First-principles data

HSE06 predicts that Sr$_{2}$ZnF$_{6}$ (space group I4/mmm) has a lattice constant a of 4.013 Å, a lattice constant c of 15.70 Å, a density of 4.659 g/cm³ and a mean distance to the nearest neighbour of 2.199 Å. PBEsol gives SrCu$_{2}$GeO$_{4}$ (space group I$\bar{4}$2m) a volume of 12.4 Å³ per atom. rVV10 predicts that Mn$_{2}$Te (space group Cmcm) (remark: not the ground state; doubtful) has a volume of 19.9 Å³ per atom. WC predicts that SnGe$_{5}$Se$_{12}$ (space group C2) (under uniaxial strain of +1% in the [100] direction) has a computed band gap of 1.42 eV. mBEEF predicts that Mg$_{2}$HgCdTe$_{4}$ (space group P3m1) has a computed smallest direct gap of 0.787 eV. PET-OMat-S (machine-learned potential) gives Hf$_{6}$ScGaN (space group P3m1) (remark: without LO-TO splitting) a top optical phonon of 489 cm⁻¹. PET-MAD-S 1.6+D3(BJ) (machine-learned potential) gives C4H12F4O2Se2Sn2 (space group P-1) (+2.4% uniaxial strain along [100]) a volume of 11.9 Å³ per atom. PBEsol predicts that TaFeSb (space group P63mc) has a volume of 16.5 Å³ per atom. HSE06 gives AgRu$_{2}$Al$_{3}$In (space group Amm2) (+3.6% (001) biaxial strain) a density of states within about 0.4 eV of the Fermi level of 0.226 states/eV per atom. PBEsol gives SmNiRuGe2 (space group I-4m2) (at 3 GPa) a volume of 16.6 Å³ per atom. r2SCAN-L predicts that TiMn$_{2}$S$_{6}$ (space group C2/m) (P = 4 GPa) has a density of states within about 0.2 eV of the Fermi level of 0.259 states/eV per atom, a spin polarisation near the Fermi level of -15.77 % and a largest spin moment on one atom of 2.711 μB. revM06 gives pyrochlore-type In$_{2}$Si$_{2}$O$_{7}$ (+2% (001) biaxial strain) a computed smallest direct gap of 6.072 eV. HSE06 gives Ti$_{4}$Al$_{3}$ (space group P6/mmm) a computed band gap of 0.00 eV. PET-OMAD-S+D3(BJ) (machine-learned potential) predicts that Bi$_{2}$Ge$_{2}$O$_{7}$ (space group Fd$\bar{3}$m) (under uniaxial strain of +1.2% in the [001] direction) has a volume of 11.8 Å³ per atom. r²SCAN predicts that Ca2TiBiO6 (space group R3) (on the lattice of Ca2SnBiO6) has a mean distance to the nearest neighbour of 2.099 Å and a mean distance from the Ti site to its 6 nearest neighbours of 2.022 Å. r²SCAN predicts that KCdCO$_{3}$H (space group P$\bar{6}$m2) (in the KCdCO$_{3}$F lattice) has a mean electron mass of 0.36 electron masses. r2SCAN+rVV10 gives ordered PbS$_{0.75}$Se$_{0.25}$ (space group Pmm2) a lattice constant a of 4.174 Å, a lattice constant b of 4.311 Å, a lattice constant c of 11.83 Å, a density of 7.831 g/cm³ and a mean distance to the nearest neighbour of 2.717 Å. WC gives CaMnF$_{6}$ (space group R$\bar{3}$) a volume of 15.1 Å³ per atom. rev-vdW-DF2 predicts that CuClI (space group P2$_{1}$/m) has a volume of 24.2 Å³ per atom. SOGGA11 gives InAl$_{3}$PSb$_{3}$ (space group Pmm2) a shear modulus (Hill average) of 17.90 GPa, a Young's modulus (Hill average) of 48.67 GPa, a Poisson's ratio (Hill average) of 0.359, a Vickers hardness (empirical estimate) of 2.703 GPa and a longitudinal speed of sound in a polycrystal of 4.330 km/s. HSE06 predicts that Ag$_{3}$SO$_{4}$F (space group P$\bar{4}$3m) (-2.4% (001) biaxial strain) has a mean electron mass of 0.45 electron masses. PBEsol+DMFT gives MgTi2O4 (space group Cmcm) (-3% biaxial strain in the (001) plane) a largest lasting moment of a d shell in the paramagnet of 0.170 μB, a largest instantaneous moment of a d shell of 1.346 μB and a mass enhancement of the quasiparticles of 1.362. LDA predicts that tetragonal SrHfO$_{3}$ (under uniaxial strain of +1.5% in the [110] direction) has an energy relative to the unstrained cell of 2.664 meV/atom and a uniaxial stress, positive in tension of 4.298 GPa. vdW-DF2 gives Cd6SSeTe4 (space group Cm, no. 8) a mean electron mass of 0.09 electron masses. PET-OMat-S (machine-learned potential) predicts that CaRuFeGe$_{2}$ (space group I$\bar{4}$m2) has an energy of formation of -0.39 eV per atom. r²SCAN predicts that 51R-SiC (space group R3m) (under uniaxial strain of +2.4% in the [0001] direction) has an energy relative to the unstrained cell of 10.13 meV/atom and a uniaxial stress, positive in tension of 12.99 GPa. rev-vdW-DF2 predicts that CaB$_{2}$F$_{8}$ (space group P$\bar{3}$m1) (+0.8% (0001) biaxial strain) has a lattice constant a of 5.683 Å, a lattice constant c of 4.897 Å, a density of 2.590 g/cm³, a mean distance to the nearest neighbour of 1.487 Å, a shortest distance from B to its first shell of neighbours of 1.374 Å and a longest distance from B to its first shell of neighbours of 1.432 Å. PBEsol gives LaCuPb (space group P6$_{3}$mc) (+1.5% (10$\bar{1}$0) biaxial strain) a computed band gap of 0.00 eV. LDA predicts that CrFePt6 (space group P4/mmm, no. 123) has a net moment of 0.82 μB per atom. HSE06 gives Na$_{3}$Ag$_{3}$As$_{2}$ (space group R$\bar{3}$m) (uniaxial strain ∥ [1$\bar{1}$00]: +3.6%, transverse dimensions constant) a mean distance to the nearest neighbour of 2.790 Å, a shortest distance from Na to its first shell of neighbours of 2.949 Å and a longest distance from Na to its first shell of neighbours of 3.848 Å. r2SCAN+SOC predicts that ordered Ba$_{0.5}$Ca$_{0.5}$Pb$_{2}$ (space group Pnma) has a computed band gap of 0.00 eV. optB88-vdW predicts that LiTaOsSn (space group F$\bar{4}$3m) has a bulk modulus of 176 GPa.